MgSc<sub>2</sub>S<sub>4</sub> thiospinel, Fd-3m symmetry before optimization by DFT-PBEsol => E<sub>form</sub> -1.84 eV atom⁻¹
Se2 W1, isolated sheet by DFT-PBEsol => WF 4.96 eV
BaCaSi4 (P2/m), +1% uniaxial strain along [010] by DFT-PBE => V/N 24.0 Å3/atom
Br1 Li1 Se4, isolated sheet by DFT-PBEsol (remark: doubtful) => near-Fermi-level density of states (DOS, window half-width ≈ 0.2 eV) 0.446 states/eV per atom